Computed values

When the reaction MoH2(cyclo[CCHCHCHCH])(Cp)* → MoH2(Cp)* + cyclo[CCHCHCHCH]* on Si-terminated hexagonal MoSi2(10-11) is calculated with harmonic transition-state theory on rev-vdW-DF2 (remark: this method missed its lab check on barriers), the log10 of the forward rate coefficient in s⁻¹ at 200 °C is 9.9, the log10 of the forward rate coefficient in s⁻¹ at 300 °C is 10.4, the log10 of the forward rate coefficient in s⁻¹ at 400 °C is 10.8 and the log₁₀(k_−1/s⁻¹), reverse step, per site with θ = 1 for each reacting adsorbate, T = 300 °C is 4.0.

When the reaction SbH3(g) → SbH2* + H* (dissociative adsorption; SbH2 goes to the In atom and H to the P atom) at two bonded surface atoms (bare In and bare P) on clean InP(110) slab (slab area 1.47 nm² per cell) is calculated with transition-state theory on r2SCAN+rVV10 (remark: this method missed its lab check on barriers), the log10 of the pseudo-first-order rate constant (s⁻¹) for reaction of a free site with the gas at 1 Torr and 400 °C is 0.1, the log10 of the pseudo-first-order rate constant (s⁻¹) for reaction of a free site with the gas at 1 Torr and 550 °C is 0.6, the log10 of the pseudo-first-order rate constant (s⁻¹) for reaction of a free site with the gas at 1 Torr and 700 °C is 1.0, the base-10 logarithm of the forward reaction rate constant (s⁻¹) from the adsorbed complex at 400 °C is 5.9, the base-10 logarithm of the forward reaction rate constant (s⁻¹) from the adsorbed complex at 550 °C is 7.2 and the base-10 logarithm of the forward reaction rate constant (s⁻¹) from the adsorbed complex at 700 °C is 8.0.

When hydrolytic Si–O bond scission by H3O⁺ in aqueous acid for silicon oxynitride modeled as the Si(OH)3-OSi(NH2)3 cluster (associative attack at 1 molar etchant, with 3 more water molecules included explicitly) is calculated with LC-ωPBE-D3(BJ)/SMD//B3LYP-D4 (remark: this method missed its lab check), the free energy of activation ΔG_act (25 °C, max. rise from reactants or any prior minimum) is 98.3 kJ mol⁻¹ and the log10 k (Eyring, per bond, k in s⁻¹, 25 °C, 1 M etchant) is -4.4.

We ran TASK on V_O with added N near the a-ZrO2/a-SiO2 interface (depth in a-ZrO2 = 1.2 Å, relative to interface 1) (remark: one site in one model; the defect moves or rebonds away from this site; includes a wider rearrangement of the stack; an unsure charge correction; the same calculation in HSE06 missed its lab check) and found that its (+5/+4) charge transition level above the VBM of amorphous ZrO2 is 1.45 eV and its (+4/-1) charge transition level above the VBM of amorphous ZrO2 is 1.80 eV.